Computed values

LaYAg2 in Fm-3m by PET-OMat-S (machine-learned potential) -> modulus of rigidity (Hill average) 15.52 GPa, E_VRH 42.63 GPa, elastic stiffness constant C11 76.66 GPa, elastic stiffness constant C12 45.99 GPa, elastic stiffness constant C44 15.64 GPa, Hill-averaged Poisson ratio 0.374
Ca3SSe2 in Immm by HSE -> theoretical E_g^dir 3.781 eV
MgZnGeO4 in Imma by AK13 -> theoretical E_g^dir 3.561 eV
BaHfSe3 in P-1 by r²SCAN -> volume 29.1 Å3/atom